First-principles data

Y8Ge3Te4S (space group R-3m) | r²SCAN+rVV10 | dNN(Y–Ge) 2.85 Å | dNN(Y–S) 2.88 Å | dNN(Y–Te) 3.11 Å
Cs4LaAc3S8 (space group R-3m) | r²SCAN+rVV10 | energy separation ΔE to the next valence band 0.00 eV
orthorhombic Ca3AsN (space group Pnma, #62) | r²SCAN | main component Vzz of the EFG tensor at As 2.97 ×10²¹ V/m² | As quadrupolar asymmetry parameter ηQ 0.74 | magnitude of CQ(As) 22.3 MHz | position of the highest-frequency peak in the arsenic NQR spectrum 12.1 MHz | main component Vzz of the EFG tensor at N -0.178 ×10²¹ V/m² | N quadrupolar asymmetry parameter ηQ 0.86
orthorhombic Rb2BrClF8 (space group Immm, #71) | r²SCAN | Rb 4p orbital occupancy per atom 6.0 | rubidium 4p band centre (filled states only, valence band top at zero) -8.21 eV | Br 4p orbital occupancy per atom 3.3 | bromine 4p band centre (filled states only, valence band top at zero) -3.93 eV | Cl 3p orbital occupancy per atom 3.5 | chlorine 3p band centre (filled states only, valence band top at zero) -4.92 eV